Computed values

crystal, system, functional, remark, C_Q(¹⁷O) [MHz], quadrupolar asymmetry
underdense amorphous InGaZnO4 of density 4.75 g/cm³, "O atom (bonded to 2 In and 1 Ga; 3.16 Å from the defect) at an O vacancy (charge 0; the missing O was bonded to 1 In, 1 Ga and 1 Zn; nearest metals Ga at 1.5 Å, In at 1.9 Å, Zn at 2.2 Å, Ga at 3.3 Å and Ga at 3.4 Å)", r2SCAN, "such values missed their lab check; a learned potential made the glass; the sign means little, as η is near 1", 2.96, 0.91